Calculated properties

When cubic CsPbI<sub>3</sub> is calculated with HSE06@PBE, the computed min. direct gap is 1.963 eV.
We ran PBEsol on Ag<sub>2</sub>AuAsCl<sub>6</sub> [#225] and found that its ΔH<sub>f</sub> is -0.1 eV per atom.